{"compound": "Y5GeTe4", "space_group": "I4/m", "method": "HSE06", "density of states within about 0.2 eV of the Fermi energy [states/eV per atom]": 0.440}
{"compound": "Cs2RhF4Cl2", "space_group": "I4/mmm", "system": "neutral Cl vacancy, 36-atom cell", "method": "PBEsol", "total spin moment ms of the cell [μB]": 3, "largest on-site spin moment [μB]": 0.523}
{"compound": "Mn2MgCl6", "space_group": "C2/m, no. 12", "system": "2D sheet, 1 layer", "method": "r2SCAN", "remark": "not the ground state", "largest on-site spin moment [μB]": 4.569}
{"compound": "AlCu6Ni", "space_group": "P4/mmm, no. 123", "system": "platinum dopant on a copper site (next to 2 Al, 8 Cu and 2 Ni), 1 in 24", "method": "HSE06", "density of states within about 0.4 eV of the Fermi energy [states/eV per atom]": 0.274}
{"compound": "Hf2Ge", "space_group": "P-62m, no. 189", "system": "titanium dopant on a hafnium site (11-fold site), 1 in 18", "method": "OFR2", "density of states within about 0.4 eV of the Fermi energy [states/eV per atom]": 0.519}
{"compound": "Ca3Al2Ge4", "space_group": "C2/m", "system": "(110) surface, 3.8 Å film", "method": "PBEsol", "EA [eV]": 3.36}
{"compound": "tetragonal AlPt3", "space_group": "P4/mbm, no. 127", "method": "HSE12s", "density of states within about 0.4 eV of the Fermi energy [states/eV per atom]": 0.431}
{"compound": "MoZrGe", "space_group": "Pnma, no. 62", "method": "TM", "calculated band gap Eg [eV]": 0.00}
{"compound": "Pb3MgS2Se2 (11-20)", "space_group": "R3m, no. 160", "system": "8.2 Å film", "method": "PBEsol", "EA [eV]": 3.38}
{"compound": "InIr4Sc5 (110)", "space_group": "P4/mmm, no. 123", "system": "8.8 Å film", "method": "optB88-vdW", "remark": "doubtful: it includes the strain energy of another functional's geometry", "surface energy σ [J/m^2]": 1.90}
{"compound": "Sr4Zn3Ga", "space_group": "Pmm2", "system": "neutral Ga vacancy, 32-atom cell", "method": "r2SCAN", "density of states within about 0.4 eV of the Fermi energy [states/eV per atom]": 0.785}
{"compound": "CoSc2SiGe (001)", "space_group": "C2/m, no. 12", "system": "8.3 Å film", "method": "GAM", "electron work function [eV]": 3.25}